{"compound": "Na2Te2O7", "space_group": "No. 74", "system": "substitutional magnesium on the sodium site (site 1 of 2), 1 in 8", "method": "r2SCAN+D3(BJ)", "substitution energy [eV]": -1.34}
{"compound": "Mg2YCu2Ge2", "space_group": "No. 166", "system": "substitutional arsenic on the germanium site, 1 in 14", "method": "r2SCAN+rVV10+SOC", "remark": "doubtful: it includes the strain energy of another functional's geometry", "substitution energy [eV]": -0.06}
{"compound": "ordered Cd0.75Hg0.25Se", "space_group": "No. 31", "system": "substitutional sulfur on the selenium site (site 1 of 3), 1 in 16", "method": "DFT (r2SCAN)", "substitution energy [eV]": -0.06}
{"compound": "Nb3MoN4", "space_group": "No. 187", "system": "substitutional boron on the nitrogen site (next to 6 Nb), 1 in 16", "method": "DFT-PBEsol", "substitution energy [eV]": 1.71}
{"compound": "Sc2Rh5B2Si", "space_group": "No. 127", "system": "substitutional germanium on the silicon site, 1 in 4", "method": "hybrid DFT (HSE06)", "substitution energy [eV]": 0.48}
{"compound": "MgTl2SnS4", "space_group": "No. 121", "system": "substitutional germanium on the tin site, 1 in 4", "method": "WC", "remark": "doubtful: it includes the strain energy of another functional's geometry", "substitution energy [eV]": 0.06}
{"compound": "Zr2PdAl3", "space_group": "R-3m", "system": "Ta substituting for Zr, 1 in 8", "method": "MS-PBEl", "remark": "doubtful: it includes the strain energy of another functional's geometry", "substitution energy [eV]": 0.90}
{"compound": "Y2Cu6Al", "space_group": "No. 164", "system": "substitutional scandium on the yttrium site, 1 in 6", "method": "hybrid DFT (HSE06)", "substitution energy [eV]": 0.22}
{"compound": "Mg2La3Au3Sn", "space_group": "No. 38", "system": "substitutional gallium on the magnesium site, 1 in 8", "method": "DFT-PBEsol", "substitution energy [eV]": -0.19}
{"compound": "Zr6CI12", "space_group": "No. 148", "system": "substitutional bromine on the iodine site (3-fold site), 1 in 24", "method": "DFT-PBEsol", "substitution energy [eV]": -0.44}
{"compound": "CoAsS", "space_group": "Pmn21", "system": "Cl substituting for S, 1 in 8", "method": "DFT (LDA)", "remark": "doubtful: it includes the strain energy of another functional's geometry", "substitution energy [eV]": 0.96}
{"compound": "Sr2V2O7", "space_group": "C2/m", "system": "Ta substituting for V, 1 in 6", "method": "hybrid DFT (HSE06)", "substitution energy [eV]": -0.86}
{"compound": "K4MnCl6", "space_group": "Im-3m", "system": "I substituting for Cl, 1 in 18", "method": "SevenNet-0+D3(BJ) (machine-learned potential)", "remark": "doubtful: this method may have relaxed the cell to another structure than the given one", "substitution energy [eV]": 0.49}
{"compound": "HfZr2Cu", "space_group": "P4/mmm", "system": "Ta substituting for Hf, 1 in 8", "method": "rev-vdW-DF2", "remark": "doubtful: it includes the strain energy of another functional's geometry", "substitution energy [eV]": 0.49}
{"compound": "Zr3SiN", "space_group": "Cmcm", "system": "Ge substituting for Si, 1 in 6", "method": "SevenNet-l3i5 (machine-learned potential)", "substitution energy [eV]": 0.08}
{"compound": "ZrTi4Co", "space_group": "No. 123", "system": "substitutional tungsten on the zirconium site, 1 in 4", "method": "DFT (r2SCAN)", "remark": "doubtful", "substitution energy [eV]": 0.68}
{"compound": "TiMoMn4", "space_group": "F-43m", "system": "Sc substituting for Ti, 1 in 4", "method": "DFT-PBEsol", "substitution energy [eV]": 0.63}
{"compound": "Bi8Se3", "space_group": "No. 12", "system": "substitutional tellurium on the selenium site (6-fold site), 1 in 9", "method": "r2SCAN+D4", "substitution energy [eV]": 0.43}
{"compound": "rutile-type SiO2", "system": "substitutional platinum on the silicon site, 1 in 16", "method": "DFT (r2SCAN)", "substitution energy [eV]": 7.86}
{"compound": "3R-CuAlO2", "system": "substitutional thallium on the aluminum site, 1 in 16", "method": "hybrid DFT (HSE06)", "remark": "doubtful: it includes the strain energy of another functional's geometry", "substitution energy [eV]": 8.26}
{"compound": "cubic SrNiO3", "system": "substitutional zinc on the nickel site, 1 in 8", "method": "DFT-PBEsol", "remark": "doubtful", "substitution energy [eV]": -0.34}
{"compound": "HfZrCN", "space_group": "No. 156", "system": "substitutional sulfur on the nitrogen site (site 1 of 3), 1 in 9", "method": "DFT (r2SCAN)", "substitution energy [eV]": 1.94}
{"compound": "Y5AgZn2", "space_group": "Fmmm", "system": "La substituting for Y (15-fold site), 1 in 20", "method": "PET-MAD-S 1.6 (machine-learned potential)", "substitution energy [eV]": 0.08}
{"compound": "Co2NiAg", "space_group": "P4/mmm", "system": "Pd substituting for Ni, 1 in 8", "method": "MACE-MPA-0 (machine-learned potential)", "substitution energy [eV]": -0.14}